First-principles data

* product complex (PC) for the ligand exchange RuHF₄(g) + AlH₃(g) → RuH₂F₃(g) + AlH₂F(g), quartet state: ωB97X-V scissile Ru–F bond distance 2.04 Å, Mayer bond order of the Ru–F bond broken in the reaction 0.39, scissile Al–H bond distance 3.11 Å, Mayer bond order of the Al–H bond broken in the reaction 0.00, r_Ru–H (bond formed during the reaction) 1.66 Å, Mayer bond order of the Ru–H bond formed in the reaction 0.82